Calculated properties

formula	symmetry	case	method	remark	surface energy γ [J m-2]
Ga1 Hf1 Ti1 Zn1	I4̄m2	(100) surface plane, 8.2-Å-thick slab	HSE06	doubtful: it includes the strain energy of another functional's geometry	1.80
Al2 B2 Fe3	Cmmm	(100) surface plane, 4.3-Å-thick slab	PBEsol	-	3.14